Simulation summary

formula, space group, measured, theory, result
Al2 Se2 Sr1 Te2, Cccm, -, r2SCAN and r2SCAN+rVV10, electronic contribution to the dielectric constant 5.68; ε0 − ε∞ 5.24; refr. index 2.38; optical anisotropy Δn 0.311; reflectance in the transparent region below the gap 0.167; αel 30.7 Å³ per formula unit
calcite-type manganese carbonate, -, "refractive index = 1.738 (calcite type, geometric mean of ordinary (twice) and extraordinary indices), size of the birefringence = 0.219 (rhodochrosite, at 589 nm)", PBEsol+U, electronic contribution to the dielectric constant 3.34; ε0 − ε∞ 6.19; refr. index 1.83; optical anisotropy Δn 0.235; reflectance in the transparent region below the gap 0.086; αel 5.39 Å³ per formula unit
Bi1 Cs3 Se3, P2₁3, -, HSE, electronic contribution to the dielectric constant 3.97; refr. index 1.99; optical anisotropy Δn 0.000; reflectance in the transparent region below the gap 0.110; αel 34.8 Å³ per formula unit
lithium yttrium polyphosphate (LiYP₄O₁₂), C2/c, -, r²SCAN, electronic contribution to the dielectric constant 2.60; ε0 − ε∞ 3.67; refr. index 1.61; optical anisotropy Δn 0.020; reflectance in the transparent region below the gap 0.055; αel 18.4 Å³ per formula unit
O12 Sc6 Se1, R3̄, -, r²SCAN, electronic contribution to the dielectric constant 4.49; ε0 − ε∞ 13.8; refr. index 2.12; optical anisotropy Δn 0.041; reflectance in the transparent region below the gap 0.129; αel 26.7 Å³ per formula unit
Al1 Ca3 Sb3, Pnma, -, r2SCAN and r2SCAN+rVV10, electronic contribution to the dielectric constant 10.3; ε0 − ε∞ 6.82; refr. index 3.20; optical anisotropy Δn 0.111; reflectance in the transparent region below the gap 0.275; αel 37.0 Å³ per formula unit
cubic hafnium oxide, -, "HfO2 (phase not stated): electronic permittivity = 4 (refractive index squared), refractive index = 1.95 (infrared)", r²SCAN, electronic contribution to the dielectric constant 4.91; ε0 − ε∞ 29.9; refr. index 2.22; optical anisotropy Δn 0.000; reflectance in the transparent region below the gap 0.143; αel 4.37 Å³ per formula unit
Ca1 O2 Sr1, I4₁/amd, -, r²SCAN, electronic contribution to the dielectric constant 3.53; ε0 − ε∞ 16.6; refr. index 1.88; optical anisotropy Δn 0.001; reflectance in the transparent region below the gap 0.093; αel 6.77 Å³ per formula unit